1. RhCo in R-3m, at p = 4.5 GPa: rSCAN density of states within about 0.2 eV of the Fermi energy 1.053 states/eV per atom, mean Fermi speed 4.173 10⁵ m/s, spin polarization near EF -60.23 %, max. atomic spin moment ms 2.088 μ_B